When an O atom (neighbours Ga at 1.86 Å (which has 5 O), Ga at 1.93 Å (5 O), In at 2.44 Å (6 O); 2.87 Å from the defect) at an O vacancy (charge +2; the missing O was bonded to 1 In and 2 Ga; nearest metals Ga at 2.1 Å, Ga at 2.4 Å, Ga at 2.8 Å, In at 3.2 Å and Ga at 3.4 Å) in amorphous In-Ga mixed oxide with a molar In-to-Ga ratio of 1:2 is calculated with LAK on r2SCAN geometries (remark: such values missed their lab check; a learned potential made the glass; includes a lasting rearrangement of the glass), the NQCC C_Q for ¹⁷O is 5.06 MHz and the quadrupolar asymmetry is 0.41. We ran r2SCAN on HSE06 geometries on interstitial Ir in quartz (SiO2) (P3221) (charge 0, spin 1/2, about C1 symmetry, nucleus: Si with 4 O at 1.64 to 2.03 Å and 1 Ir at 2.25 Å, 2.25 Å from the atom with the most spin) and found that its spin density integrated over the atom's Voronoi cell is -0.016 electrons. We ran HSE06 hybrid DFT on a normal Si-N bond in the near-interface region of the Si2N2O/Si(001) stack (2.2 Å into the amorphous Si2N2O from interface 1, total charge 0, reaction: Si-N + H2 → Si-H + H-N) (remark: one path at one site in one model; the top is that of the reactants' approach, before the bond breaks; not checked against measurements) and found that its barrier for the forward reaction is 0.89 eV and its reverse activation energy is 1.77 eV. We ran r2SCAN+rVV10 on the etch step CH2F2(g) → CH2F (on 1 Ge) + F (on 1 Ge) (CH2F2 breaking its C-F bond) on bare Ge(111), with adatoms and rest atoms (2×2) (1.66 nm² cell) and found that its change in the slab's outward dipole per simulation cell on going from the unreacted surface to the saddle point is -0.01 e Å, its transition-state Hirshfeld charge of the reacting carbon atom is 0.13 e, its transition-state Hirshfeld charge of the reacting fluorine atom is -0.21 e and its μ_⊥(products adsorbed) − μ_⊥(initial surface) per cell, positive toward the vacuum is -0.27 e Å.